Calculated properties

[PBEsol] Nb2AlB6 [P6/mmm]: bulk modulus = 246 GPa